Simulation summary

At the DFT-LDA level, Al substituting for Zn in Ti3Zn2O (space group P4132) (1 in 8) shows a DOS within ~0.4 eV of EF of 0.813 states/eV per atom.
At the r²SCAN level, Mg4Ga2N(110) surface (space group I41/amd, tetragonal) (7.5 Å film) shows a vacuum work function of 3.67 eV.
At the r²SCAN level, CoPt8(100) surface (space group I4/mmm, tetragonal) (4.1 Å film) shows a magnetic moment per atom of 0.75 μ_B/atom.
According to HSE, the (100) surface of GaAl4P4As (space group Imm2) (5.8 Å film) has a calculated electronic band gap of 1.02 eV.